Calculated properties

Calculations on substitutional N at the O site in amorphous InGaZnO₄ (EF at CBM, vs. ½N₂ and ½O₂, original O-site coordination: 1 Ga (1.91 Å) + 3 In (2.14, 2.26, 2.33 Å)) with HSE06 (relaxed in HSE06) (remark: a learned potential made the glass; not checked against measurements, and a related check on crystals missed; one site in one model) yield an E_f (q = +1) of 6.32 eV, an E_f (q = 0) of 4.93 eV and an E_f (q = -1) of 3.98 eV.